Crystal  System  Functional  Mo–O(carboxyl) Wiberg bond index  Wiberg bond order of the Mo–OH bond to the ligand's alcohol group  Mo–Ow Wiberg bond index (min)  Highest WBI among the Mo–H2O bonds
aqueous [Mo(C4H4O6)(H2O)3]⁺  octahedral, quartet, ligand bound by 1 alcohol OH and 2 carboxyl O, protonated at alcohol O and coordinated alcohol O; ligand, in any protonation state: L-tartrate  ωB97M-V/SMD//B3LYP-D4 with no outer waters  0.48  0.35  0.32  0.36